Simulation summary

- ScW2Re2C4 (P63mc): r2SCAN meta-GGA cell volume per atom 11.1 Å³ per atom
- MgCoB2O5 (P-1): r²SCAN+U cell volume per atom 9.6 Å³ per atom